DFT results

SrHg2Ga2 [P4/nmm], +1% biaxial strain in the (110) plane by PET-OMat-S (machine-learned potential) => energy relative to the unstrained structure 0.885 meV atom⁻¹, average in-plane normal stress (+ tensile, − compressive) 0.570 GPa